formula & space group & system & functional & formation energy (E_F = E_g/2) [eV] \\
\hline
rhombohedral Bi2Te3 & R-3m & Tm on Bi's site, in the growth that favours it most & r2SCAN+rVV10 with HSE06 band edges & 0.06 \\